gaseous PtO(OH)2, name: dihydroxooxoplatinum by CCSD(T)//ωB97X-D3(BJ) (remark: not checked against measurements) -> vertical ionization energy 9.58 eV, adiabatic IE 9.48 eV, vertical electron affinity (VEA) 1.32 eV, adiabatic electron affinity (EA_a) 2.68 eV, VDE (anion) 3.61 eV
gaseous AsCl2(OEt), name: dichloro(ethoxy)arsine by r2SCAN-D4//ωB97X-D3(BJ) (remark: not checked against measurements) -> vertical ionization energy 10.18 eV, adiabatic electron affinity (EA_a) 1.43 eV, VDE (anion) 3.22 eV
gaseous Mo(NtBu)Me2, name: (tert-butylimido)dimethylmolybdenum by B2GP-PLYP-D3(BJ)//ωB97X-D3(BJ) (remark: not checked against measurements; spin-contaminated) -> vertical ionization energy 7.77 eV
gaseous AsO2I, name: iododioxoarsenic by r2SCAN-D4//ωB97X-D3(BJ) (remark: not checked against measurements) -> vertical ionization energy 10.55 eV, adiabatic IE 10.64 eV, adiabatic electron affinity (EA_a) 3.14 eV
gaseous GaHEt, name: ethylhydridogallium by ωB97M-V//ωB97X-D3(BJ) (remark: not checked against measurements) -> vertical ionization energy 7.27 eV, adiabatic IE 6.29 eV, vertical electron affinity (VEA) 0.63 eV, adiabatic electron affinity (EA_a) 1.08 eV, VDE (anion) 1.38 eV
gaseous SbFBr, name: bromofluoroantimony by r2SCAN-D4//ωB97X-D3(BJ) (remark: not checked against measurements) -> vertical ionization energy 8.40 eV, adiabatic IE 8.35 eV, vertical electron affinity (VEA) 1.36 eV
gaseous AsHEt, name: ethylhydridoarsenic by ωB97M-V//ωB97X-D3(BJ) (remark: not checked against measurements) -> vertical ionization energy 8.39 eV, vertical electron affinity (VEA) 0.87 eV, adiabatic electron affinity (EA_a) 0.98 eV, VDE (anion) 0.98 eV
gaseous GaMe(NCO), name: (isocyanato)(methyl)gallium by CCSD(T)//ωB97X-D3(BJ) (remark: not checked against measurements) -> vertical ionization energy 7.99 eV, adiabatic IE 6.95 eV, vertical electron affinity (VEA) 1.53 eV, adiabatic electron affinity (EA_a) 2.03 eV, VDE (anion) 2.44 eV